W2P3 in #187 by hybrid DFT (HSE06) (remark: without LO-TO splitting) => highest Γ-point phonon frequency 580 cm-1
CaPtN in #131, +4.5% (110) biaxial strain, out-of-plane dimension fixed by DFT (r2SCAN) (remark: without LO-TO splitting) => highest Γ-point phonon frequency 760 cm-1
CaMg2P2O8 in #148 by DFT (PBEsol) (remark: without LO-TO splitting) => highest Γ-point phonon frequency 1162 cm-1
corundum-type vanadium trioxide in #167, -1.2% biaxial strain parallel to (10-10) by DFT (r2SCAN) (remark: without LO-TO splitting) => highest Γ-point phonon frequency 572 cm-1